We ran PBEsol+DMFT on a (001) film of ScNbGe (about 7 Å thick (on the ordered crystal's own axes), with As for the outermost Sc) and found that its largest lasting moment of a d shell in the paramagnet is 0.048 μB, its largest instantaneous moment of a d shell is 1.677 μB and its mass enhancement of the quasiparticles is 1.057.

We ran PBEsol+DMFT on tetragonal K2NaNbSe4 in No. 121 and found that its largest lasting moment of a d shell in the paramagnet is 0.050 μB and its largest instantaneous moment of a d shell is 1.659 μB.

We ran PBEsol+DMFT on rhombohedral LaRuCo2 in No. 160 and found that its largest lasting moment of a d shell in the paramagnet is 0.842 μB, its largest instantaneous moment of a d shell is 1.650 μB and its mass enhancement of the quasiparticles is 2.306.

When orthorhombic ZrMoO4 (100) in No. 65 (10.0 Å slab) is calculated with PBEsol+DMFT, the largest lasting moment of a d shell in the paramagnet is 2.190 μB and the largest instantaneous moment of a d shell is 2.518 μB.

We ran PBEsol+DMFT on tetragonal Sr2Rh4ZnSn3 in No. 115 and found that its largest lasting moment of a d shell in the paramagnet is 0.042 μB and its largest instantaneous moment of a d shell is 1.131 μB.

We ran PBEsol+DMFT on tetragonal ScMn4P2 (001) in No. 136 (9.1 Å slab) and found that its largest lasting moment of a d shell in the paramagnet is 1.133 μB, its largest instantaneous moment of a d shell is 2.350 μB and its mass enhancement of the quasiparticles is 1.837.

We ran PBEsol+DMFT on Ru4Ir3RhCo2 in C2 and found that its largest lasting moment of a d shell in the paramagnet is 0.491 μB, its largest instantaneous moment of a d shell is 1.583 μB and its mass enhancement of the quasiparticles is 1.375.

We ran PBEsol+DMFT on Mg-site Mn (Mn_{Mg}) (next to 5 Au, 3 In and 6 Mg) in rhombohedral Mg4Au3In in No. 166 (dopant: Mn, 25%) and found that its largest lasting moment of a d shell in the paramagnet is 3.621 μB and its largest instantaneous moment of a d shell is 3.731 μB.

We ran PBEsol+DMFT on monoclinic Ca2Co5Ge4 in No. 12 and found that its largest lasting moment of a d shell in the paramagnet is 0.484 μB, its largest instantaneous moment of a d shell is 1.467 μB and its mass enhancement of the quasiparticles is 1.524.

We ran PBEsol+DMFT on rhombohedral ScV2AlO6 in No. 146 and found that its largest lasting moment of a d shell in the paramagnet is 1.926 μB and its largest instantaneous moment of a d shell is 2.144 μB.

When rhombohedral Ru3Co5Si8 in No. 146 is calculated with PBEsol+DMFT, the largest lasting moment of a d shell in the paramagnet is 0.303 μB and the largest instantaneous moment of a d shell is 1.397 μB.

We ran PBEsol+DMFT on Mn3N2 in P4/mmm and found that its largest lasting moment of a d shell in the paramagnet is 2.834 μB and its largest instantaneous moment of a d shell is 3.207 μB.

We ran PBEsol+DMFT on vanadium-site Fe (Fe_{V}) (site 1 of 3) in trigonal TaV3Ga2C2 in No. 156 (dopant: Fe, 8.33%) and found that its largest lasting moment of a d shell in the paramagnet is 0.846 μB and its largest instantaneous moment of a d shell is 1.974 μB.

When cubic HfZrIrNi in No. 216 is calculated with PBEsol+DMFT, the largest lasting moment of a d shell in the paramagnet is 0.094 μB, the largest instantaneous moment of a d shell is 1.018 μB and the mass enhancement of the quasiparticles is 1.120.

We ran PBEsol+DMFT on a neutral missing Fe atom (V_{Fe}) in tetragonal FeCo2Ga in No. 123 (32-atom host supercell) and found that its largest lasting moment of a d shell in the paramagnet is 2.511 μB and its largest instantaneous moment of a d shell is 2.740 μB.

When a neutral B interstitial defect (B_{i}) in tetragonal MnIr3 in No. 139 (32-atom host supercell) is calculated with PBEsol+DMFT, the largest lasting moment of a d shell in the paramagnet is 2.352 μB and the largest instantaneous moment of a d shell is 2.933 μB.

We ran PBEsol+DMFT on tetragonal Sr2Fe2OSe2F2 in No. 139 and found that its largest lasting moment of a d shell in the paramagnet is 3.808 μB and its largest instantaneous moment of a d shell is 3.836 μB.

When orthorhombic Y2NiPdAs2 in No. 26 is calculated with PBEsol+DMFT, the largest lasting moment of a d shell in the paramagnet is 0.022 μB, the largest instantaneous moment of a d shell is 0.961 μB and the mass enhancement of the quasiparticles is 1.050.

When tetragonal V2Fe4Ni3Pt3 in No. 139 is calculated with PBEsol+DMFT, the largest lasting moment of a d shell in the paramagnet is 2.280 μB and the largest instantaneous moment of a d shell is 2.616 μB.

We ran PBEsol+DMFT on a neutral Si-on-Mn antisite in LaMnFeSi2 in I-4m2 (25-atom cell) and found that its largest lasting moment of a d shell in the paramagnet is 2.706 μB and its largest instantaneous moment of a d shell is 3.084 μB.

We ran PBEsol+DMFT on triclinic CrCoTe2Br2 in No. 2 and found that its largest lasting moment of a d shell in the paramagnet is 3.568 μB and its largest instantaneous moment of a d shell is 3.751 μB.

When L12 Fe3Ga in Pm-3m is calculated with PBEsol+DMFT, the largest lasting moment of a d shell in the paramagnet is 1.761 μB and the largest instantaneous moment of a d shell is 2.318 μB.

We ran PBEsol+DMFT on tetragonal Ti2VIr2CoAl2 in No. 115 and found that its largest lasting moment of a d shell in the paramagnet is 2.392 μB and its largest instantaneous moment of a d shell is 2.798 μB.

We ran PBEsol+DMFT on Nb-site Re (Re_{Nb}) in hexagonal NbB2 (1 of 8 replaced) and found that its largest lasting moment of a d shell in the paramagnet is 0.112 μB and its largest instantaneous moment of a d shell is 1.678 μB.